Calculated properties

Compound, Case, Method, Remark, Electron barrier height for polarization directed away from the interface [eV], φBn at the interface where P points from the film into the electrode [eV], Hole Schottky barrier height with polarization pointing away from the interface [eV], Depth of the valence-band maximum below the electrode Fermi level (P toward the interface) [eV]
"shorted parallel-plate capacitor made of (0001)-oriented WZ Zn₀.₆₇Mg₀.₃₃O and (111)-oriented, nitrogen-terminated TiN electrodes", "8-cation-plane alloy slab with ordered zigzag chains of the minor cation, TiN in the NaCl structure epitaxially strained to the slab, atomically abrupt contacts, no domain walls", LDA on r2SCAN+rVV10 geometries, "the same calculation in HSE06 missed its lab check; the electrode is strained by up to 6.1%; an electrode reconstructed; a band edge is near the Fermi level in r2SCAN+rVV10, so carriers may spill into the film", 0.01, 0.68, 1.64, 0.96
(001)-oriented polar orthorhombic HfO₂ (space group Pca2_1) between short-circuited (0001)-oriented ruthenium electrodes, "thickness 8 cation layers, hcp-Ru strained to the film's in-plane lattice, single domain, abrupt interfaces, cubic fluorite as the polarization reference", r2SCAN+rVV10, the same calculation in HSE06 missed its lab check; the electrode is strained by up to 6.4%, 2.48, 2.70, 2.51, 2.29
a shorted capacitor of polar (Pca21) HfO2 (111) between W-ended WN(0001) electrodes, "6 cation planes thick, NiAs-type WN strained to fit the film, abrupt single-domain model, polarization counted from cubic fluorite", PBEsol on r2SCAN+rVV10 geometries, the same calculation in HSE06 missed its lab check; the electrode is strained by up to 5.0%, 1.38, 2.04, 2.98, 2.32
a shorted capacitor of wurtzite AlN (0001) between O-ended IrO2(101) electrodes, "8 cation planes thick, rutile IrO2 strained to fit the film, single domain", PBEsol with a finer k-mesh on r2SCAN+rVV10 geometries, the same calculation in HSE06 missed its lab check; an electrode reconstructed; an interface reacted, 2.85, 2.51, 1.36, 1.69
tetragonal BaTiO₃(001) thin film (space group P4mm) with rhodium (001) top and bottom electrodes shorted together, "17 cation planes thick, ending in TiO2, fcc Rh strained to fit the film, abrupt single-domain model", TASK on r2SCAN+rVV10 geometries, "the same calculation in HSE06 missed its lab check; carriers spilled into the film in r2SCAN+rVV10, so barriers and fields reflect a pinned band edge, not the interface", 0.46, -0.31, 2.14, 2.92
(001)-oriented polar orthorhombic ZrO₂ (space group Pca2_1) between short-circuited tantalum-terminated TaN(111) electrodes, "NaCl-type TaN strained onto a film of 8 cation planes, sharp-interface monodomain model, polarization relative to the cubic CaF₂-type structure", PBEsol on r2SCAN+rVV10 geometries, the same calculation in HSE06 missed its lab check; an electrode reconstructed, 0.72, 1.23, 3.14, 2.62
shorted MFM stack of VN(110)/o-Hf₀.₅Zr₀.₅O₂(001) (Pca21)/VN(110), "8 cation planes thick, ordered alloy, rock-salt VN strained to fit the film, single domain, polarization counted from cubic fluorite", PBEsol on r2SCAN+rVV10 geometries, the same calculation in HSE06 missed its lab check; the electrode is strained by up to 6.4%; an electrode reconstructed; an interface reacted, 1.69, 1.41, 2.36, 2.64
(001)-oriented polar orthorhombic ZrO₂ (space group Pca2_1) between short-circuited (110)-oriented tungsten electrodes, "8 cation layers thick, bcc W strained to match the film, single domain with abrupt interfaces, polarization relative to cubic fluorite", PBEsol with a finer k-mesh on r2SCAN+rVV10 geometries, the same calculation in HSE06 missed its lab check, 1.39, 1.52, 2.46, 2.33
Ag(111)/wz-AlN(0001)/Ag(111) heterostructure under short-circuit conditions, "thickness = 8 cation planes, misfit strain applied to the fcc Ag electrodes, abrupt interfaces and a single domain assumed", LDA on r2SCAN+rVV10 geometries, the same calculation in HSE06 missed its lab check; the electrode is strained by up to 5.3%; an electrode reconstructed, 3.38, 2.20, 0.91, 2.09
(001)-oriented polar orthorhombic ZrO₂ (space group Pca2_1) between short-circuited molybdenum-terminated MoN(0001) electrodes, "8 cation layers thick, NiAs-type MoN strained to match the film, abrupt interfaces, single domain, polarization referenced to cubic fluorite", HSE06 band edges on the r2SCAN+rVV10 line-up, this method missed its lab check; the electrode is strained by up to 7.6%, 1.61, 2.31, 3.94, 3.23
(001)-oriented polar orthorhombic Hf₀.₅Zr₀.₅O₂ (space group Pca2_1) between short-circuited (110)-oriented molybdenum electrodes, "8 cation planes thick, ordered alloy, bcc Mo strained to fit the film, single domain, polarization counted from cubic fluorite, with Si in place of all the outermost cations at its top interface, polarized toward the top interface", PBEsol with a finer k-mesh on r2SCAN+rVV10 geometries, the same calculation in HSE06 missed its lab check; an interface reacted, 1.29, 0.72, 2.73, 3.31
Al(111)/wz-Al₀.₆₇Sc₀.₃₃N(0001)/Al(111) heterostructure under short-circuit conditions, "8 cation planes thick, ordered alloy with zigzag chains of the rarer cation, fcc Al strained to fit the film, abrupt single-domain model, with 1/3 H added for each outermost cation at its top interface, polarized away from the top interface", r2SCAN+rVV10, the same calculation in HSE06 missed its lab check; an electrode reconstructed, 1.01, 1.19, 2.35, 2.17
Pt(111)/wz-Al₀.₆₇Sc₀.₃₃N(0001)/Pt(111) heterostructure under short-circuit conditions, "8 cation planes thick, ordered alloy with zigzag chains of the rarer cation, at -1% biaxial strain, fcc Pt strained to fit the film, abrupt single-domain model", RPBE on r2SCAN+rVV10 geometries, the same calculation in HSE06 missed its lab check, 1.78, 2.11, 1.33, 1.00
(001)-oriented ferroelectric KNbO₃ film (P4mm) sandwiched between short-circuited TiC(001) electrodes, "16 cation planes thick, ending in NbO2 below and KO above, rock-salt TiC strained to fit the film, abrupt single-domain model, polarized toward the top interface", RPBE on r2SCAN+rVV10 geometries, "the same calculation in HSE06 missed its lab check; the electrode is strained by up to 8.1%; sensitive to the k-mesh; carriers spilled into the film in r2SCAN+rVV10, so barriers and fields reflect a pinned band edge, not the interface", 0.05, -0.52, 1.59, 2.16
P4mm BaTiO₃(001) slab between two LaO-terminated LaNiO₃(001) electrodes held at the same potential, "17 cation planes with TiO₂ outermost, LaNiO₃ (Pm-3m perovskite) strained to the film's in-plane cell, sharp-interface monodomain model", LDA on r2SCAN+rVV10 geometries, "the same calculation in HSE06 missed its lab check; carriers spilled into the film in r2SCAN+rVV10, so barriers and fields reflect a pinned band edge, not the interface", 0.47, -0.38, 1.29, 2.14
P4mm PbTiO₃(001) slab between two RuO₂-terminated SrRuO₃(001) electrodes held at the same potential, "17 cation planes with PbO outermost, SrRuO₃ (Pm-3m perovskite) strained to the film's in-plane cell, sharp-interface monodomain model", PBEsol on r2SCAN+rVV10 geometries, "the same calculation in HSE06 missed its lab check; a band edge is near the Fermi level in r2SCAN+rVV10, so carriers may spill into the film", 1.04, -0.14, 0.60, 1.78
"shorted parallel-plate capacitor made of (0001)-oriented WZ AlN and (101)-oriented, oxygen-terminated RuO₂ electrodes", "8-cation-layer single-domain film, rutile-type RuO₂ coherently strained to it", PBEsol on r2SCAN+rVV10 geometries, the same calculation in HSE06 missed its lab check; an electrode reconstructed; an interface reacted, 3.50, 2.28, 0.68, 1.90
P4mm PbZr₀.₅Ti₀.₅O₃(001) slab between two SrO-terminated SrRuO₃(001) electrodes held at the same potential, "17 cation planes thick, ending in (Zr,Ti)O2, ordered alloy, cubic perovskite SrRuO3 strained to fit the film, abrupt single-domain model", PBEsol with a finer k-mesh on r2SCAN+rVV10 geometries, "the same calculation in HSE06 missed its lab check; sensitive to spin; a band edge is near the Fermi level in r2SCAN+rVV10, so carriers may spill into the film", 1.81, 0.00, 0.62, 2.43
tetragonal PbTiO₃(001) thin film (space group P4mm) with platinum (001) top and bottom electrodes shorted together, "9 cation planes thick, ending in PbO, fcc Pt strained to fit the film, abrupt single-domain model", PBEsol on r2SCAN+rVV10 geometries, the same calculation in HSE06 missed its lab check; the film is so thin that its interfaces distort its middle, 1.04, 0.80, 0.63, 0.87
Ir(111)/wz-Zn₀.₆₇Mg₀.₃₃O(0001)/Ir(111) heterostructure under short-circuit conditions, "8-cation-layer monodomain film, zigzag-chain ordering of the minority cation, abrupt interfaces, face-centered cubic iridium strained to match", LDA on r2SCAN+rVV10 geometries, "the same calculation in HSE06 missed its lab check; a band edge is near the Fermi level in r2SCAN+rVV10, so carriers may spill into the film", -0.22, 0.63, 1.87, 1.02
a shorted capacitor of polar (Pca21) Hf0.5Zr0.5O2 (001) between W(110) electrodes, "8 cation planes thick, ordered alloy, bcc W strained to fit the film, abrupt single-domain model, polarization counted from cubic fluorite, with Nb in place of all the outermost cations and 1/2 O added for each outermost cation at its top interface, polarized away from the top interface", HSE06 band edges on the r2SCAN+rVV10 line-up, this method missed its lab check, 2.14, 2.35, 3.64, 3.44
a shorted capacitor of polar (Pca21) Hf0.5Zr0.5O2 (111) between Ru(0001) electrodes, "6 cation planes thick, ordered alloy, hcp Ru strained to fit the film, abrupt single-domain model, polarization counted from cubic fluorite", PBEsol on r2SCAN+rVV10 geometries, the same calculation in HSE06 missed its lab check, 1.56, 1.74, 2.46, 2.27
"shorted parallel-plate capacitor made of (0001)-oriented WZ AlN and (111)-oriented, titanium-terminated TiN electrodes", "16 cation layers thick, rock-salt TiN strained to match the film, abrupt interfaces, single domain", spin-polarized r2SCAN+rVV10 on geometries relaxed without spin, the same calculation in HSE06 missed its lab check; sensitive to spin, 2.32, 2.52, 2.61, 2.41
P4mm PbTiO₃(001) slab between two IrO₂-terminated SrIrO₃(001) electrodes held at the same potential, "17 cation planes with PbO outermost, SrIrO₃ (Pm-3m perovskite) strained to the film's in-plane cell, sharp-interface monodomain model", HSE06 band edges on the r2SCAN+rVV10 line-up, "this method missed its lab check; a band edge is near the Fermi level in r2SCAN+rVV10, so carriers may spill into the film", 1.72, 0.62, 1.18, 2.28